Simulation summary

| Compound | Space group | Theory | Remark | Energy relative to the composition-weighted average of TaN and TaC in their P-62m forms [meV/atom] |
|---|---|---|---|---|
| Ta6CN5 | Amm2 | vdW-DF-C09 | doubtful: it includes the strain energy of another functional's geometry | -51.59 |
| C5NTa6 | Amm2 | vdW-DF-C09 | doubtful: it includes the strain energy of another functional's geometry | -20.50 |